DFT results

Q: What does HLE17 give for Zn2MnI6 (P-31m, No. 162)?
A: The average electron effective mass is 1.20 m₀.

Task: estimate the DFT-r2SCAN result for Ca2PdH4 (I4/mmm, No. 139).
Answer: calculated min. direct gap 0.907 eV

Q: What does DFT-PBEsol give for Be2ZnCdSe4 (Pm, No. 6) (remark: doubtful)?
A: The reciprocal of the direction-averaged inverse hole effective mass is 0.666 m₀.

Q: What does DFT (LDA) give for ScAlB4 (P6/mmm, No. 191) (superlattice, 2/2 stacking)?
A: The DOS within ~0.4 eV of EF is 0.195 states/eV per atom.

Q: What does WC give for Fr2AgInCl6 (Fm-3m) (remark: doubtful)?
A: The reciprocal of the direction-averaged inverse hole effective mass is 0.679 m₀.

Task: estimate the DFT-HSE06 result for ScAgAl (Amm2).
Answer: volume per atom 19.0 Å³ per atom

Q: What does SCAN give for Tl2SeI4 (I4/mmm, No. 139) (remark: doubtful: it includes the strain energy of another functional's geometry)?
A: The ΔHf is -0.52 eV atom⁻¹.

Task: estimate the HISS result for Zn3Al (C2/m, No. 12) (under biaxial strain of +1% in the (010) plane).
Answer: DOS within ~0.2 eV of EF 0.250 states/eV per atom and avg. Fermi velocity vF 15.09 10⁵ m/s

Q: What does DFT-HSE06 give for SrMgAu2Zn2 (P-3m1, No. 164)?
A: The min. optical phonon freq. at Γ (imag. as negative) is 52.21 cm⁻¹.

Q: What does AM05 give for CoPtSi4 (P4/mmm)?
A: The calculated bandgap is 0.00 eV.

Q: What does DFT-r2SCAN give for KTe (Pbam, No. 55) (keeping the RbTe lattice) (remark: without LO-TO splitting)?
A: The ω_max(Γ) is 157 cm⁻¹.

Q: What does HISS give for BaIn2Sb (P4mm) (remark: without LO-TO splitting)?
A: The ω_max(Γ) is 138 cm⁻¹.